[optB86b-vdW] BaGa2HfO6 in I-42m: computed bandgap energy = 2.75 eV
[PBE+D3(BJ)] BrCaH in P4/nmm, +2% biaxial strain parallel to (001), zero out-of-plane strain: energy difference ΔE with respect to the unstrained lattice = 4.773 meV per atom, half-trace of the in-plane stress tensor (compression negative) = 1.924 GPa